Computed values

Fe2Pd5Pt2 (C2/m) by DFT (r2SCAN) => maximum atomic magnetic moment μ_max 3.45 Bohr magnetons, μ_0M_s 0.81 T, magnitude of the spin polarisation P at the Fermi energy 59 %, energy of the lowest non-ferromagnetic order relative to the ferromagnetic state 51.7 meV per magnetic atom
CoIr2Pt2Al4 (I4/mmm) by DFT (r2SCAN) => mean atomic volume 13 Å³ per atom
Ni7Pd3 (C2/m) by DFT (r2SCAN) => density 10.11 g/cm^3, E_hull (compound itself excluded from the hull) 47 meV atom⁻¹, cohesive energy 4.45 eV atom⁻¹, total density of states (TDOS) at EF 1.15 per eV per atom
Sr4Ti3GeO12 (P4/m) by HSEsol => E_form -3.2 eV atom⁻¹
La3V2O7 (C2/m) by DFT (r2SCAN) => shear modulus 72 GPa, Young's modulus of elasticity 187 GPa
TaGa2Al (I-4m2) by hybrid DFT (HSE06) => computed electronic band gap 0.0 eV
In2GaTe3 (C2/m) by hybrid DFT (HSE06) => computed electronic band gap 1.8 eV
Ca5ZnO6 (C2/m), (131) surface by DFT (r2SCAN) => ionization potential (IP) 4.3 eV
MgBeSn2As4 (I-4) by DD-r2SCANH with spin-orbit coupling => smallest vertical gap relative to the band gap Eg, both from DD-r2SCANH 0.00 eV
CsHf2Ti4GaSi9Te2 (P-4m2) by DFT (r2SCAN) => E_form -0.6 eV atom⁻¹
Zr4O6(OH)4·H2O (C2/c) by DFT (r2SCAN) => shear modulus 46 GPa, Young's modulus of elasticity 115 GPa
BaSb2Te4(21-30) slab (P6_3mc) by r2SCAN+rVV10 (remark: perhaps lowered by a distortion) => surface energy per unit area 0.4 J/m^2
Ta2C(20-21) slab (P6_3mc) by DFT (r2SCAN) => surface energy per unit area 3.1 J/m^2
Mg8TiHg7 (R3m) by DFT (r2SCAN) (remark: the magnetic order is undecided) => net magnetization 0.0 Bohr magnetons per atom
Ba3SrTe4 (Pm-3m) by HSE06+D3 => E_form -2.0 eV atom⁻¹
Ba2AgBiO6 (Fm-3m) by DFT (r2SCAN) => density 7.61 g/cm^3, E_hull (compound itself excluded from the hull) 45 meV atom⁻¹, cohesive energy 4.28 eV atom⁻¹, total density of states (TDOS) at EF 0.25 per eV per atom
Zr3Ru2OsB3(051) slab (Amm2) by DFT (r2SCAN) => surface energy per unit area 2.9 J/m^2
Mg5Cd3GaSe9 (P1) by HSEsol => computed SOC-corrected band gap 1.03 eV, density 4.31 g/cm^3, E_hull (compound itself excluded from the hull) 73 meV atom⁻¹
WCo6Pt (Amm2) by DFT (r2SCAN) => net magnetization 0.0 Bohr magnetons per atom
Zn2(NH2)F3 (Pmn21) by hybrid DFT (HSE06) => computed electronic band gap 5.1 eV
CdZnGe2O6 (R-3) by hybrid DFT (HSE06) => computed electronic band gap 3.8 eV
Nd3TaN4(221) slab (C2/c) by DFT (r2SCAN) (remark: on (221), N next to Nd, H to N) => dissociative chemisorption energy of NH3 with fragments on neighbouring sites at the r²SCAN level -1.41 eV
Na2TeO4 (Pbam) by hybrid DFT (HSE06) => computed min. direct gap 3.57 eV, density 4.49 g/cm^3, E_hull (compound itself excluded from the hull) 23 meV atom⁻¹ [measured: Na2TeO4 (orthorhombic, Pbcn): density 4.28 g/cm³ (measured density)]
Li5SbTe (P4/mmm) by r2SCAN+rVV10 => mean atomic volume 20 Å³ per atom